PET-OMat-S (machine-learned potential) gives Ag2CdSiS3Te (Cm, no. 8) a G_Hill of 16.13 GPa, a polycrystalline Young's modulus (Hill) of 43.30 GPa, a Poisson's ratio (Hill) of 0.342, a longitudinal sound velocity v_l (polycrystalline) of 3.721 km/s, a v_t (polycrystal) of 1.823 km/s and a Debye temperature from elastic constants of 209.0 K.
MACE-MPA-0 (machine-learned potential) predicts that AgCuAl (I4mm, no. 107) has a G_Hill of 22.51 GPa, a polycrystalline Young's modulus (Hill) of 62.74 GPa, a second-order elastic constant C11 of 99.09 GPa, a second-order elastic constant C12 of 96.17 GPa, a second-order elastic constant C13 of 94.18 GPa and a second-order elastic constant C33 of 128.5 GPa.
PET-MAD-S 1.6 (machine-learned potential) predicts that MgVRu2 (P4/mmm, no. 123) has a G_Hill of 73.66 GPa, a polycrystalline Young's modulus (Hill) of 193.1 GPa, a second-order elastic constant C11 of 383.7 GPa, a second-order elastic constant C12 of 117.4 GPa, a second-order elastic constant C13 of 78.20 GPa and a second-order elastic constant C33 of 255.2 GPa.
PBEsol predicts that HgZn3Se4 (P3m1, no. 156) has a G_Hill of 23.01 GPa, a polycrystalline Young's modulus (Hill) of 61.19 GPa, a second-order elastic constant C11 of 89.00 GPa, a second-order elastic constant C12 of 45.43 GPa and a second-order elastic constant C13 of 38.92 GPa.
MACE-MPA-0 (machine-learned potential) predicts that Pt12Ni3Cu (P4/mmm, no. 123) has a G_Hill of 75.41 GPa, a polycrystalline Young's modulus (Hill) of 204.3 GPa, a second-order elastic constant C11 of 303.2 GPa, a second-order elastic constant C12 of 199.3 GPa, a second-order elastic constant C13 of 200.2 GPa and a second-order elastic constant C33 of 303.9 GPa.
MACE-MPA-0 (machine-learned potential) gives PdNiZnIn (F-43m, no. 216) a G_Hill of 20.87 GPa, a polycrystalline Young's modulus (Hill) of 59.34 GPa, a second-order elastic constant C11 of 130.8 GPa, a second-order elastic constant C12 of 123.6 GPa, a second-order elastic constant C44 of 53.58 GPa and a Poisson's ratio (Hill) of 0.421.
PBEsol predicts that Cd2HgS2Te (Imm2, no. 44) has a G_Hill of 15.60 GPa, a polycrystalline Young's modulus (Hill) of 42.62 GPa, a Poisson's ratio (Hill) of 0.366, a longitudinal sound velocity v_l (polycrystalline) of 3.461 km/s, a v_t (polycrystal) of 1.591 km/s and a Debye temperature from elastic constants of 176.3 K.
MACE-MPA-0 (machine-learned potential) predicts that Co2Pt3Cu3 (R3m) has a G_Hill of 65.85 GPa, a polycrystalline Young's modulus (Hill) of 176.9 GPa, a second-order elastic constant C11 of 326.1 GPa, a second-order elastic constant C12 of 147.3 GPa, a second-order elastic constant C13 of 118.5 GPa and a second-order elastic constant C33 of 281.0 GPa.
MACE-MPA-0 (machine-learned potential) predicts that Sc2ZrS (C2/m) has a G_Hill of 29.48 GPa, a polycrystalline Young's modulus (Hill) of 79.64 GPa, a Poisson's ratio (Hill) of 0.351, a longitudinal sound velocity v_l (polycrystalline) of 5.616 km/s, a v_t (polycrystal) of 2.692 km/s and a Debye temperature from elastic constants of 322.8 K.
PET-MAD-S 1.6+D3(BJ) (machine-learned potential) gives RaSr2F6 (I4/mmm) a G_Hill of 28.62 GPa, a polycrystalline Young's modulus (Hill) of 73.94 GPa, a second-order elastic constant C11 of 96.12 GPa, a second-order elastic constant C12 of 42.89 GPa, a second-order elastic constant C13 of 40.96 GPa and a second-order elastic constant C33 of 91.21 GPa.
PBEsol gives Sr2AlGeAs (P2_1/m, no. 11) a G_Hill of 18.60 GPa, a polycrystalline Young's modulus (Hill) of 46.78 GPa, a highest phonon frequency at q = 0 for the cell used in the calculation of 395.8 cm-1, a Poisson's ratio (Hill) of 0.258, a longitudinal sound velocity v_l (polycrystalline) of 3.752 km/s and a v_t (polycrystal) of 2.143 km/s.
PET-MAD-S 1.6 (machine-learned potential) predicts that CdGaAsS (R3m, no. 160) has a G_Hill of 29.14 GPa, a polycrystalline Young's modulus (Hill) of 75.36 GPa, a second-order elastic constant C11 of 101.3 GPa, a second-order elastic constant C12 of 38.14 GPa, a second-order elastic constant C13 of 36.42 GPa and a second-order elastic constant C33 of 123.9 GPa.
PET-OMat-S (machine-learned potential) predicts that VZnHgGa (Pmmm, no. 47) has a G_Hill of 41.82 GPa, a polycrystalline Young's modulus (Hill) of 111.2 GPa, a VZn2Ga–VHg2Ga mixing energy (P4/mmm endmembers as reference) of 14.70 meV/atom, a Poisson's ratio (Hill) of 0.330, a longitudinal sound velocity v_l (polycrystalline) of 4.080 km/s and a v_t (polycrystal) of 2.058 km/s.
PET-OMat-S (machine-learned potential) gives AgAu3In8 (P422, no. 89) a G_Hill of 7.97 GPa, a polycrystalline Young's modulus (Hill) of 22.84 GPa, a highest phonon frequency at q = 0 for the cell used in the calculation of 128.6 cm-1, an AgIn2–AuIn2 mixing energy (I4/mcm endmembers as reference) of -1.730 meV/atom, a Poisson's ratio (Hill) of 0.432 and a longitudinal sound velocity v_l (polycrystalline) of 2.644 km/s.
EAM (force field) gives Ti2PtCuAl2 (P-6m2) a G_Hill of 19.56 GPa, a polycrystalline Young's modulus (Hill) of 54.88 GPa, a second-order elastic constant C11 of 128.5 GPa, a second-order elastic constant C12 of 87.19 GPa, a second-order elastic constant C13 of 56.21 GPa and a second-order elastic constant C33 of 196.6 GPa.
PET-OMAD-S (machine-learned potential) gives In5AlP6 (R3) a G_Hill of 31.00 GPa, a polycrystalline Young's modulus (Hill) of 80.59 GPa, a second-order elastic constant C11 of 110.2 GPa, a second-order elastic constant C12 of 50.33 GPa, a second-order elastic constant C13 of 38.40 GPa and a second-order elastic constant C33 of 129.1 GPa.
PBEsol predicts that CaYO2Cl (C2/m, no. 12) has a G_Hill of 16.46 GPa, a polycrystalline Young's modulus (Hill) of 45.39 GPa, a Poisson's ratio (Hill) of 0.379, a longitudinal sound velocity v_l (polycrystalline) of 4.893 km/s and a v_t (polycrystal) of 2.160 km/s.
PET-OMat-S (machine-learned potential) gives Cd4SnS4Se (R3m, no. 160) a G_Hill of 28.77 GPa, a polycrystalline Young's modulus (Hill) of 74.74 GPa, a second-order elastic constant C11 of 98.72 GPa, a second-order elastic constant C12 of 42.74 GPa, a second-order elastic constant C13 of 43.18 GPa and a second-order elastic constant C33 of 101.5 GPa.
r²SCAN gives LaYO3 (P-6m2) a G_Hill of 36.94 GPa, a polycrystalline Young's modulus (Hill) of 99.26 GPa, a second-order elastic constant C11 of 138.3 GPa, a second-order elastic constant C12 of 89.54 GPa, a second-order elastic constant C13 of 49.50 GPa and a second-order elastic constant C33 of 330.1 GPa.
SevenNet-0 (machine-learned potential) gives Co6BGe2 (P-62m, no. 189) a G_Hill of 67.31 GPa, a polycrystalline Young's modulus (Hill) of 184.1 GPa, a second-order elastic constant C11 of 326.0 GPa, a second-order elastic constant C12 of 196.8 GPa, a second-order elastic constant C13 of 198.5 GPa and a second-order elastic constant C33 of 259.8 GPa.
rVV10 gives Te2As2S (C2/m) a G_Hill of 22.20 GPa, a polycrystalline Young's modulus (Hill) of 55.70 GPa and a Poisson's ratio (Hill) of 0.255.
PBEsol gives Mg2PdO4 (Cmmm, no. 65) a G_Hill of 73.18 GPa, a polycrystalline Young's modulus (Hill) of 181.6 GPa and a Poisson's ratio (Hill) of 0.241.
PET-MAD-S 1.6 (machine-learned potential) predicts that BaSrIn2P2 (Imma, no. 74) has a G_Hill of 18.23 GPa, a polycrystalline Young's modulus (Hill) of 46.59 GPa, a highest phonon frequency at q = 0 for the cell used in the calculation of 322.4 cm-1, a SrInP–BaInP mixing energy (P4/nmm endmembers as reference) of 14.98 meV/atom, a Poisson's ratio (Hill) of 0.278 and a longitudinal sound velocity v_l (polycrystalline) of 3.604 km/s.
MACE-MPA-0 (machine-learned potential) gives Hf3TiZr4O4 (P3m1) a G_Hill of 73.39 GPa, a polycrystalline Young's modulus (Hill) of 194.2 GPa, a second-order elastic constant C11 of 290.4 GPa, a second-order elastic constant C12 of 134.3 GPa, a second-order elastic constant C13 of 130.5 GPa and a second-order elastic constant C33 of 272.6 GPa.